Computed values

ZnSc₂SnN₄ (I4̄) by DFT-HSE06 -> calculated minimum direct band gap 3.830 eV
Ba₂SrCaTe₄ (P2/m) by DFT-PBEsol -> directionally averaged hole effective mass (harmonic mean) 0.344 m_e, Voigt–Reuss–Hill shear modulus 19.91 GPa, Hill Young's modulus EH 50.17 GPa, Poisson's ratio (Hill) 0.260, longitudinal sound velocity vl (polycrystalline) 3.488 km s⁻¹
Ta₄Cr₃ (P6/mmm), +1.2% uniaxial strain parallel to [0001] by PET-OMat-S (machine-learned potential) (remark: without LO-TO splitting) -> highest phonon wavenumber at q = 0 (without LO–TO splitting) 316 cm^-1
InBSb₂ (R3m) by r²SCAN+SOC -> V/N 25.1 Å³ per atom